First-principles data

We ran GGA-PBEsol on a SrSnP(100) slab (P4/nmm, No. 129) (8.6 Å thick film) and found that its work function is 3.40 eV.